crystal; system; functional; remark; result
gaseous As(NHMe)3; name: tris(methylamino)arsine; G0W0@ωB97X-D3(BJ)//ωB97X-D3(BJ); -; "ionisation energy of occupied level 1, counted from the highest, degenerate levels grouped 8.4 eV; ionisation energy of occupied level 2, counted from the highest, degenerate levels grouped 8.7 eV; ionisation energy of occupied level 3, counted from the highest, degenerate levels grouped 9.8 eV; ionisation energy of occupied level 4, counted from the highest, degenerate levels grouped 10.6 eV; ionisation energy of occupied level 5, counted from the highest, degenerate levels grouped 12.0 eV; ionisation energy of occupied level 6, counted from the highest, degenerate levels grouped 12.6 eV"
gaseous Sn(SiCl3)Cl3; name: trichloro(trichlorosilyl)tin; G0W0@ωB97X-D3(BJ)//ωB97X-D3(BJ); -; ionisation energy of occupied level 1, counted from the highest, degenerate levels grouped 10.9 eV
gaseous Pd(O2CH)2; name: bis(formato)palladium; G0W0@ωB97X-D3(BJ)//ωB97X-D3(BJ); not checked against measurements; "ionisation energy of occupied level 1, counted from the highest, degenerate levels grouped 10.3 eV; ionisation energy of occupied level 2, counted from the highest, degenerate levels grouped 10.5 eV; ionisation energy of occupied level 3, counted from the highest, degenerate levels grouped 10.9 eV; ionisation energy of occupied level 4, counted from the highest, degenerate levels grouped 11.6 eV; ionisation energy of occupied level 5, counted from the highest, degenerate levels grouped 11.7 eV; ionisation energy of occupied level 6, counted from the highest, degenerate levels grouped 12.1 eV"
gaseous GeMeI2; name: diiodo(methyl)germanium; G0W0@ωB97X-D3(BJ)//ωB97X-D3(BJ); not checked against measurements; "ionisation energy of occupied level 1, counted from the highest, degenerate levels grouped 8.3 eV; ionisation energy of occupied level 2, counted from the highest, degenerate levels grouped 9.6 eV; ionisation energy of occupied level 3, counted from the highest, degenerate levels grouped 9.9 eV; ionisation energy of occupied level 4, counted from the highest, degenerate levels grouped 9.9 eV; ionisation energy of occupied level 5, counted from the highest, degenerate levels grouped 10.3 eV; ionisation energy of occupied level 6, counted from the highest, degenerate levels grouped 10.8 eV"
gaseous GaF2(OH); name: difluoro(hydroxo)gallium; G0W0@ωB97X-D3(BJ)//ωB97X-D3(BJ); -; ionisation energy of occupied level 1, counted from the highest, degenerate levels grouped 13.0 eV
gaseous InCl3(OH2); name: aquatrichloroindium; G0W0@ωB97X-D3(BJ)//ωB97X-D3(BJ); -; ionisation energy of occupied level 1, counted from the highest, degenerate levels grouped 11.6 eV
gaseous Ta(NEt2)2; name: bis(diethylamido)tantalum; G0W0@ωB97X-D3(BJ)//ωB97X-D3(BJ); not checked against measurements; "ionisation energy of occupied level 1, counted from the highest, degenerate levels grouped 5.5 eV; ionisation energy of occupied level 2, counted from the highest, degenerate levels grouped 5.8 eV; ionisation energy of occupied level 3, counted from the highest, degenerate levels grouped 6.1 eV; ionisation energy of occupied level 4, counted from the highest, degenerate levels grouped 8.3 eV; ionisation energy of occupied level 5, counted from the highest, degenerate levels grouped 8.9 eV; ionisation energy of occupied level 6, counted from the highest, degenerate levels grouped 11.0 eV"
gaseous VO(OMe)2; name: dimethoxooxovanadium; G0W0@ωB97X-D3(BJ)//ωB97X-D3(BJ); not checked against measurements; "ionisation energy of occupied level 1, counted from the highest, degenerate levels grouped 8.8 eV; ionisation energy of occupied level 2, counted from the highest, degenerate levels grouped 10.9 eV; ionisation energy of occupied level 3, counted from the highest, degenerate levels grouped 11.0 eV; ionisation energy of occupied level 4, counted from the highest, degenerate levels grouped 11.4 eV; ionisation energy of occupied level 5, counted from the highest, degenerate levels grouped 11.7 eV; ionisation energy of occupied level 6, counted from the highest, degenerate levels grouped 12.0 eV"
gaseous Zr(NH2)2; name: diamidozirconium; G0W0@ωB97X-D3(BJ)//ωB97X-D3(BJ); "not checked against measurements; a ground state's spin is unsure; spin-contaminated"; "ionisation energy of occupied level 1, counted from the highest, degenerate levels grouped 6.0 eV; ionisation energy of occupied level 2, counted from the highest, degenerate levels grouped 6.0 eV; ionisation energy of occupied level 3, counted from the highest, degenerate levels grouped 9.6 eV; ionisation energy of occupied level 4, counted from the highest, degenerate levels grouped 10.0 eV; ionisation energy of occupied level 5, counted from the highest, degenerate levels grouped 12.5 eV; ionisation energy of occupied level 6, counted from the highest, degenerate levels grouped 13.1 eV"
gaseous ClO2F; name: fluorodioxochlorine; G0W0@ωB97X-D3(BJ)//ωB97X-D3(BJ); -; "ionisation energy of occupied level 1, counted from the highest, degenerate levels grouped 12.9 eV; ionisation energy of occupied level 2, counted from the highest, degenerate levels grouped 13.6 eV; ionisation energy of occupied level 3, counted from the highest, degenerate levels grouped 14.1 eV; ionisation energy of occupied level 4, counted from the highest, degenerate levels grouped 15.1 eV; ionisation energy of occupied level 5, counted from the highest, degenerate levels grouped 16.0 eV; ionisation energy of occupied level 6, counted from the highest, degenerate levels grouped 16.4 eV"
gaseous B(CH2Ph)Cl2; name: (benzyl)dichloroborane; G0W0@ωB97X-D3(BJ)//ωB97X-D3(BJ); -; "ionisation energy of occupied level 1, counted from the highest, degenerate levels grouped 9.0 eV; ionisation energy of occupied level 2, counted from the highest, degenerate levels grouped 9.3 eV; ionisation energy of occupied level 3, counted from the highest, degenerate levels grouped 11.6 eV; ionisation energy of occupied level 4, counted from the highest, degenerate levels grouped 11.6 eV; ionisation energy of occupied level 5, counted from the highest, degenerate levels grouped 12.0 eV; ionisation energy of occupied level 6, counted from the highest, degenerate levels grouped 12.3 eV"
gaseous BMe2(OEt); name: ethoxydimethylborane; G0W0@ωB97X-D3(BJ)//ωB97X-D3(BJ); -; "ionisation energy of occupied level 1, counted from the highest, degenerate levels grouped 10.7 eV; ionisation energy of occupied level 2, counted from the highest, degenerate levels grouped 11.3 eV; ionisation energy of occupied level 3, counted from the highest, degenerate levels grouped 12.1 eV; ionisation energy of occupied level 4, counted from the highest, degenerate levels grouped 13.1 eV; ionisation energy of occupied level 5, counted from the highest, degenerate levels grouped 13.4 eV; ionisation energy of occupied level 6, counted from the highest, degenerate levels grouped 13.6 eV"